{"formula": "orthorhombic Li4CuNCl2 (100)", "sg": "Immm, #71", "case": "3.6 Å thick layer", "xc": "MACE-MPA-0+D3(BJ) (machine-learned potential)", "surface energy [J/m2]": 1.0}
{"formula": "Cu2ZnSnSe4", "sg": "I-42m", "case": "Zr substituting for Cu, 1 in 10", "xc": "r2SCAN+D3(BJ)-ATM", "substitution energy [eV]": -0.3}